Compound, Case, Theory, Remark, Stable charge state at the Ge VBM [e], Equilibrium defect charge for the Fermi level at E_C of Ge [e]
O vacancy decorated with 2 H atoms in the interfacial region of HfO2 on Ge(001), "0.4 Å into the amorphous HfO2 from interface 1, the upper (001) face of Ge against HfO2", HSE06, one site in one model; shallow levels aren't counted; the passivant doesn't stay bonded at the defect; includes a wider rearrangement of the stack, 2, 0.00
B substituting for the Ge atom at a dangling-bond site (three Ge back bonds) near the GeO2/Ge(001) interface, 0.8 Å into the Ge from interface 1, r2SCAN, one site in one model; shallow levels aren't counted, 0.00, -1
Ge vacancy defect near the (001) Ge/SiO2 interface, "0.8 Å into the Ge from interface 1, at a site bonded to 2 Ge + 2 O", HISS, one site in one model; shallow levels aren't counted; a nearby site is lower; a lower state of another sort isn't counted; includes a wider rearrangement of the stack; the carrier is trapped on other atoms nearby, 0.00, -2